Simulation summary

r²SCAN+rVV10 run on amorphous GeS2 network, one triplet O2 molecule, at the top of the barrier in one periodic cell's bottleneck, closest contact 3.06 Å between O of the gas and S of the glass, opening centred 2.51 Å from the nearest atom of the undisturbed structure (remark: a learned potential made the glass; the search can miss sites where the gas takes an electron or reacts) finished: Bader charge q_mol of the molecule = -0.06 e, ratio of the molecule's spin magnetic moment to its gas-phase value = 0.98, molecular bond length d = 1.226 Å, maximum displacement d_max of any glass atom = 0.62 Å, glass deformation energy E_def = 0.26 eV
r²SCAN+rVV10 run on amorphous GeSe2 network, one Cl2 molecule, most stable site in a single supercell, center 3.35 Å from the nearest unperturbed host atom, shortest guest–host distance d(Cl–Se) = 2.66 Å, static (remark: a learned potential made the glass; for the intact gas, which may also react with the glass; the gas is partly an ion, which semilocal DFT favours) finished: Bader charge q_mol of the molecule = -0.36 e, molecular bond length d = 2.143 Å, maximum displacement d_max of any glass atom = 0.28 Å, glass deformation energy E_def = 0.13 eV
r²SCAN+rVV10 run on borosilicate glass with an atomic ratio B:Si = 4:15 (modeled as Si30B8O72), one N2 molecule, at one cell's bottleneck, in a ring of 6 Si, 2 B and 8 O atoms, centred 1.99 Å from the nearest atom of the undisturbed glass, closest contact N to O 2.64 Å, at the transition state (remark: the glass is a bond-switching model) finished: Bader charge q_mol of the molecule = -0.01 e, molecular bond length d = 1.112 Å, maximum displacement d_max of any glass atom = 0.69 Å, glass deformation energy E_def = 0.46 eV
r²SCAN+rVV10 run on amorphous Y2Si2O7 network, one triplet O2 molecule, guest at the transition state in a single cell's bottleneck, centred 1.76 Å from the closest atom of the undisturbed network, shortest nonbonded contact O···O = 2.29 Å (remark: a learned potential made the glass; the search can miss sites where the gas takes an electron or reacts; what the saddle joins is unconfirmed; the top is approximate, as no saddle converged) finished: Bader charge q_mol of the molecule = -0.12 e, ratio of the molecule's spin magnetic moment to its gas-phase value = 0.93, molecular bond length d = 1.228 Å, maximum displacement d_max of any glass atom = 0.60 Å, glass deformation energy E_def = 1.04 eV
r²SCAN+rVV10 run on amorphous As2Se3 network, one H2O molecule, at the top of the barrier in one periodic cell's bottleneck, closest contact 2.28 Å between H of the gas and Se of the glass, opening centred 2.18 Å from the nearest atom of the undisturbed structure (remark: a learned potential made the glass) finished: Bader charge q_mol of the molecule = -0.05 e, maximum intramolecular bond distance = 0.978 Å, maximum displacement d_max of any glass atom = 1.06 Å, glass deformation energy E_def = 0.33 eV
r²SCAN+rVV10 run on amorphous Si44O66 cell representing SiOₓ at x = 1.5, one N2 molecule, at one cell's bottleneck, in a ring of 7 Si and 7 O atoms, centred 2.27 Å from the nearest atom of the undisturbed glass, closest contact N to O 2.54 Å, at the transition state (remark: the glass is a bond-switching model; the top is approximate, as no saddle converged) finished: Bader charge q_mol of the molecule = -0.03 e, molecular bond length d = 1.112 Å, maximum displacement d_max of any glass atom = 0.40 Å, glass deformation energy E_def = 0.40 eV
r²SCAN+rVV10 run on amorphous La2Si2O7 network, one H2O molecule, at one cell's bottleneck, in a ring of 2 La, 4 Si and 6 O atoms, centred 1.7 Å from the nearest atom of the undisturbed glass, closest contact H to O 1.52 Å, at the transition state (remark: a learned potential made the glass; for the intact gas, which may also react with the glass; a lower path may be missing) finished: Bader charge q_mol of the molecule = -0.05 e, maximum intramolecular bond distance = 1.005 Å, maximum displacement d_max of any glass atom = 0.96 Å, glass deformation energy E_def = 1.31 eV
r²SCAN+rVV10 run on bond-switching model of amorphous SiO2 at normal density, one HF molecule, at one cell's bottleneck, in a ring of 7 Si and 7 O atoms, centred 2.38 Å from the nearest atom of the undisturbed glass, closest contact H to O 1.57 Å, at the transition state (remark: the glass is a bond-switching model) finished: Bader charge q_mol of the molecule = -0.05 e, molecular bond length d = 0.952 Å, maximum displacement d_max of any glass atom = 0.17 Å, glass deformation energy E_def = 0.14 eV